HSE06 run on rutile TiO2 (No. 136), Hg-for-Ti substitution (Hg_{Ti}), charge -1, spin 1/2, about Ci symmetry, nucleus: O with 2 Ti at 1.83 to 1.86 Å and 1 Hg at 2.31 Å, 2.31 Å from the atom with the most spin, mean of 2 alike (remark: this charge is never the stable one) finished: a_iso(¹⁷O) = 0.06 MHz, anisotropic part b of the ¹⁷O hyperfine interaction (A∥ = a_iso + 2b) = -4.43 MHz, ¹⁷O quadrupole coupling constant = -1.86 MHz, quadrupolar asymmetry parameter ηQ = 0.85, net spin within the atom's Voronoi cell = 0.023 electrons, l = 1 component of the spin population in the atom's PAW sphere = 0.022 electrons
PBEsol on HSE06 geometries run on ordered Hf0.5Zr0.5O2 (No. 7), Y-Y pair (Y_{Zr}–Y_{Zr}), polar orthorhombic phase, Hf and Zr in alternate (001) planes, charge -1, spin 1/2, about C1 symmetry, nucleus: O with 2 Hf at 2.05 to 2.25 Å and 1 Zr at 2.18 Å, 2.38 Å from the atom with the most spin (remark: this charge is never the stable one) finished: a_iso(¹⁷O) = -20.7 MHz, anisotropic part b of the ¹⁷O hyperfine interaction (A∥ = a_iso + 2b) = -38.7 MHz, ¹⁷O quadrupole coupling constant = -3.51 MHz, net spin within the atom's Voronoi cell = 0.251 electrons
HSE06 run on m-ZrO2, Nb-for-Zr substitution (Nb_{Zr}), charge 0, spin 1/2, about C1 symmetry, nucleus: O with 1 Nb at 2.13 Å and 3 Zr at 2.16 to 2.27 Å, 2.13 Å from the atom with the most spin finished: a_iso(¹⁷O) = 1.38 MHz, anisotropic part b of the ¹⁷O hyperfine interaction (A∥ = a_iso + 2b) = -2.99 MHz, net spin within the atom's Voronoi cell = 0.025 electrons, l = 1 component of the spin population in the atom's PAW sphere = 0.003 electrons
PBEsol on HSE06 geometries run on HfO2 (Pca21), Sc on Hf's site next to Si on Hf's site, charge 0, spin 1/2, about C1 symmetry, nucleus: O with 1 Si at 1.86 Å and 2 Hf at 2.09 to 2.21 Å, 2.28 Å from the atom with the most spin (remark: a lower, rearranged state exists; the electron may be partly the host's own) finished: a_iso(¹⁷O) = -28.9 MHz, anisotropic part b of the ¹⁷O hyperfine interaction (A∥ = a_iso + 2b) = -37.4 MHz, ¹⁷O quadrupole coupling constant = -2.86 MHz, net spin within the atom's Voronoi cell = 0.234 electrons
DD-PBE0 on HSE06 geometries run on low quartz (SiO2), S-S pair (S_{O}–S_{O}), charge +1, spin 1/2, about C2 symmetry, nucleus: O with 2 Si at 1.61 to 1.62 Å, 3.38 Å from the atom with the most spin, mean of 2 alike finished: a_iso(¹⁷O) = -2.59 MHz, anisotropic part b of the ¹⁷O hyperfine interaction (A∥ = a_iso + 2b) = -0.66 MHz, ¹⁷O quadrupole coupling constant = -5.46 MHz, net spin within the atom's Voronoi cell = 0.006 electrons
DD-PBE0 on HSE06 geometries run on tetragonal SrTiO3 (I4/mcm), vanadium (V, which isn't a vacancy) on Ti's site, charge -1, spin 1, about C1 symmetry, nucleus: O with 1 Ti at 1.84 Å, 1 V at 2.03 Å and 2 Sr at 2.67 to 2.69 Å, 2.03 Å from the atom with the most spin (remark: some of the distortion may be the host's own) finished: a_iso(¹⁷O) = 4.03 MHz, anisotropic part b of the ¹⁷O hyperfine interaction (A∥ = a_iso + 2b) = 0.30 MHz, ¹⁷O quadrupole coupling constant = -0.89 MHz, net spin within the atom's Voronoi cell = 0.023 electrons
r²SCAN on HSE06 geometries run on InGaZnO4 (No. 10), N-N pair (N_{O}–N_{O}), Ga and Zn ordered in rows, charge -1, spin 1/2, on the O site with 2 Ga and 2 Zn at a mean 2.03 Å and the O site with 2 Ga and 2 Zn at a mean 2.03 Å, about C1 symmetry, nucleus: O with 2 Ga at 1.87 to 2.19 Å and 2 Zn at 1.97 Å, 2.77 Å from the atom with the most spin (remark: in a test radical the isotropic part was over 25% off the all-electron value) finished: a_iso(¹⁷O) = -13.6 MHz, anisotropic part b of the ¹⁷O hyperfine interaction (A∥ = a_iso + 2b) = -5.96 MHz
HSE06 run on wurtzite ZnO, Ga-Ag pair (Ga_{Zn}–Ag_{Zn}), charge +1, spin 1/2, about C1 symmetry, nucleus: O with 4 Zn at 1.97 to 2.02 Å, 3.04 Å from the atom with the most spin finished: a_iso(¹⁷O) = -8.65 MHz, anisotropic part b of the ¹⁷O hyperfine interaction (A∥ = a_iso + 2b) = -2.42 MHz, ¹⁷O quadrupole coupling constant = 0.30 MHz, quadrupolar asymmetry parameter ηQ = 0.25, net spin within the atom's Voronoi cell = 0.015 electrons, s-orbital spin population in the atom's PAW sphere = 0.001 electrons
PBEsol on HSE06 geometries run on rutile GeO2 (P42/mnm), As on Ge's site next to N on O's site, charge +1, spin 1/2, about Cs symmetry, nucleus: O with 1 As at 1.85 Å and 2 Ge at 1.94 Å, 2.43 Å from the atom with the most spin finished: a_iso(¹⁷O) = 4.09 MHz, anisotropic part b of the ¹⁷O hyperfine interaction (A∥ = a_iso + 2b) = -2.67 MHz, ¹⁷O quadrupole coupling constant = 7.95 MHz, net spin within the atom's Voronoi cell = 0.009 electrons
PBEsol on HSE06 geometries run on β-Ga2O3, K-for-Ga substitution (K_{Ga}), charge +2, spin 2, on the Ga site with 4 O at a mean 1.84 Å, about C1 symmetry, nucleus: O with 2 Ga at 1.85 to 1.87 Å and 1 K at 2.29 Å, 3.77 Å from the atom with the most spin (remark: a lower, rearranged state exists; the ground state is unsure) finished: a_iso(¹⁷O) = -11.0 MHz, anisotropic part b of the ¹⁷O hyperfine interaction (A∥ = a_iso + 2b) = -19.9 MHz, net spin within the atom's Voronoi cell = 0.594 electrons
HSE06 run on rutile SnO2 (No. 136), Ag-for-Sn substitution (Ag_{Sn}), charge -1, spin 1, about D2h symmetry, nucleus: O with 2 Sn at 2.02 Å and 1 Ag at 2.14 Å, 2.14 Å from the atom with the most spin, mean of 4 alike finished: a_iso(¹⁷O) = -37.9 MHz, anisotropic part b of the ¹⁷O hyperfine interaction (A∥ = a_iso + 2b) = -15.0 MHz, ¹⁷O quadrupole coupling constant = 7.51 MHz, quadrupolar asymmetry parameter ηQ = 0.16, net spin within the atom's Voronoi cell = 0.176 electrons, s-orbital spin population in the atom's PAW sphere = 0.010 electrons
HSE06 run on sapphire (Al2O3), Ga-C pair (Ga_{Al}–C_{O}), charge +1, spin 1/2, about C1 symmetry, nucleus: O with 4 Al at 1.85 to 2.17 Å, 2.5 Å from the atom with the most spin (remark: this charge is never the stable one) finished: a_iso(¹⁷O) = -27.8 MHz, anisotropic part b of the ¹⁷O hyperfine interaction (A∥ = a_iso + 2b) = -9.75 MHz, ¹⁷O quadrupole coupling constant = 2.09 MHz, quadrupolar asymmetry parameter ηQ = 0.22, net spin within the atom's Voronoi cell = 0.059 electrons, s-orbital spin population in the atom's PAW sphere = 0.004 electrons
r²SCAN on HSE06 geometries run on periclase (MgO), Ga-Ga pair (Ga_{Mg}–Ga_{Mg}), charge +1, spin 1/2, about C2v symmetry, nucleus: O with 2 Ga at 2.03 to 2.27 Å and 4 Mg at 2.05 to 2.21 Å, 2.27 Å from the atom with the most spin, mean of 2 alike (remark: this charge is never the stable one; in a test radical the isotropic part was over 25% off the all-electron value) finished: a_iso(¹⁷O) = -142 MHz, anisotropic part b of the ¹⁷O hyperfine interaction (A∥ = a_iso + 2b) = -10.2 MHz
HSE06 run on cubic Y2O3 (Ia-3), Ni on Y's site, charge 0, spin 1/2, on the Y site with 6 O at a mean 2.28 Å, about Ci symmetry, nucleus: O with 3 Y at 2.20 to 2.25 Å and 1 Ni at 2.33 Å, 2.33 Å from the atom with the most spin, mean of 2 alike finished: a_iso(¹⁷O) = -34.6 MHz, anisotropic part b of the ¹⁷O hyperfine interaction (A∥ = a_iso + 2b) = -11.4 MHz, ¹⁷O quadrupole coupling constant = -2.40 MHz, quadrupolar asymmetry parameter ηQ = 0.03, net spin within the atom's Voronoi cell = 0.065 electrons, s-orbital spin population in the atom's PAW sphere = 0.004 electrons
HSE06 run on BN (F-43m), C on B's site next to O on N's site, charge +1, spin 1/2, about C3v symmetry, nucleus: O with 3 B at 1.53 Å, part of the defect, 2.16 Å from the atom with the most spin finished: a_iso(¹⁷O) = -109 MHz, anisotropic part b of the ¹⁷O hyperfine interaction (A∥ = a_iso + 2b) = -13.4 MHz, ¹⁷O quadrupole coupling constant = 7.61 MHz, quadrupolar asymmetry parameter ηQ = 0.00, net spin within the atom's Voronoi cell = 0.081 electrons, s-orbital spin population in the atom's PAW sphere = 0.012 electrons
PBEsol on HSE06 geometries run on zircon (ZrSiO4), Y-F pair (Y_{Zr}–F_{O}), charge +1, spin 1/2, about C1 symmetry, nucleus: O with 1 Si at 1.60 Å, 1 Zr at 2.21 Å and 1 Y at 2.33 Å, 2.53 Å from the atom with the most spin finished: a_iso(¹⁷O) = -1.57 MHz, anisotropic part b of the ¹⁷O hyperfine interaction (A∥ = a_iso + 2b) = -9.17 MHz, ¹⁷O quadrupole coupling constant = -2.74 MHz, net spin within the atom's Voronoi cell = 0.057 electrons